With HISS + one-dimensional multiphonon theory with HSE06 coupling, we obtain for a substitutional Ta impurity at the Hf site in ferroelectric orthorhombic hafnium oxide (net spin 1 μB at charge -2 and 0 μB at charge -3, in a metastable form at charge -3) (remark: one charge is never the lowest (negative U); a lower electronic state was found; such values missed their lab check badly, and real capture can be far faster) a direct MPE electron capture cross section at room temperature (initial charge -2) of 7.5e-19 cm².
Calculations on a substitutional Tc impurity at the Ga site in wurtzite gallium nitride (net spin 2 μB at charge +2 and 1 μB at charge +1) with r2SCAN + one-dimensional multiphonon theory with HSE06 coupling (remark: from an extrapolated curve; other routes probably dominate; depends on where the coupling is taken; such values missed their lab check badly, and real capture can be far faster) yield a direct MPE electron capture cross section at room temperature (initial charge +2) of 1.4e-16 cm².